Crystal  Symmetry  Case  Functional  Remark  Result
elementary step Hf(NH2)I3* → HfI3* + NH2* on HfN(100) with mixed Hf/N termination  -  -  rev-vdW-DF2  -  Hf-N distance in the transition state (breaking bond) 3.21 Å; magnitude of the transition state's imaginary frequency (rigid slab) 133 cm-1; net Bader charge on the adsorbate in the transition state -1.08 e; zero-point correction to the forward barrier -0.02 eV
a-Ga-Zn-O (cation ratio Ga:Zn = 1:2)  -  O atom (bonded to 2 Ga and 1 Zn; 3.68 Å from the defect) at interstitial H (charge -1; as a hydroxyl; nearest metals Zn at 2.3 Å, Zn at 2.4 Å, Zn at 2.4 Å, Zn at 2.7 Å and Ga at 2.9 Å)  DFT (r2SCAN)  such values missed their lab check; a learned potential made the glass; it may ionize in a larger cell; metals trap two of the electrons, and in HSE06 such forms are almost never as stable as charge +1; includes a lasting rearrangement of the glass  quadrupole coupling C_Q of ¹⁷O 4.92 MHz; field-gradient asymmetry η 0.69
diamond cubic Si  #227  Sn_Si-Zn_Si, net spin 1 μB at charge -1 and 0 μB at charge -2  HISS + one-dimensional multiphonon theory with HSE06 coupling  such values missed their lab check badly, and real capture can be far faster  direct multiphonon capture cross-section at 300 K (electron capture at charge -1) 1.1e-17 cm²
zinc-blende GaAs  -  N_As-H_i, charge 0, spin 1/2, about C3v symmetry, nucleus: N with 1 H at 1.04 Å and 3 Ga at 2.05 Å, part of the defect, 3.23 Å from the atom with the most spin  hybrid DFT (HSE06)  -  isotropic ¹⁴N hyperfine coupling a 48.8 MHz; axial ¹⁴N hyperfine coupling b (A∥ = a + 2b) 3.66 MHz; quadrupole coupling eQVzz/h of ¹⁴N -0.13 MHz; field-gradient asymmetry η 0.00; net spin on the atom (in its Voronoi cell) 0.069 electrons; net s spin on the atom (in its PAW sphere) 0.016 electrons
α-cristobalite SiO2(101) with a single-silanol surface concentration of 4.9 × 10¹⁴ cm⁻²  -  reaction O-ZrI3* + NH3 → O-ZrI2(NH2)* + HI (co-reactant's ligand exchange; following O-H* + ZrI4 → O-ZrI3* + HI; the grafted Zr is bonded to one O and one OH of the surface), 1.63 nm² cell  r2SCAN+rVV10  charges from the smooth valence density  Bader charge of the reacting O atom at the transition state -1.46 e; Bader charge of the reacting Zr atom at the transition state 2.37 e; Bader charge of the reacting I atom at the transition state -0.21 e; Bader charge of the reacting N atom at the transition state -1.42 e
amorphous In-Ga-Zn-O (In:Ga:Zn = 1:2:1)  -  O atom (neighbours Ga at 1.84 Å (which has 4 O), Zn at 2.00 Å (4 O), In at 2.07 Å (6 O)), defect-free, quenched sample 6, 1 eV broadening, energy scale calibrated to ZnO's measured peak  r2SCAN with a full core hole  not checked against measurements; a learned potential made the glass  peak cross-section of the O K-edge absorption (1st of 3 peaks) 1.00 Mb; peak cross-section of the O K-edge absorption (2nd of 3 peaks) 0.63 Mb; peak cross-section of the O K-edge absorption (3rd of 3 peaks) 0.40 Mb
GaN(10-10), with one NH2 on each top Ga and one H on each top N  -  band of the bend of NH bonded to Ga and Hf (one mode per cell) at the reacting site after the step N-H* + HfCl4 → N-HfCl3* + HCl, 1.0 nm² cell  r2SCAN+rVV10  the product may have lower forms  harmonic wavenumber 995 cm-1
a-In-Zn-O (cation ratio In:Zn = 1:2)  -  O atom (of those within 4 Å) whose 1s level changes most at an O vacancy (charge +2)  LAK on r2SCAN geometries  such values missed their lab check; a learned potential made the glass; some sites aren't minima in HSE06; some sites include a lasting rearrangement of the glass  size of the quadrupole coupling C_Q of ¹⁷O (mean over the 10 sites where it's bonded to 1 In and 3 Zn) 2.68 MHz; size of the quadrupole coupling C_Q of ¹⁷O (mean over the 5 sites where it's bonded to 4 Zn) 2.88 MHz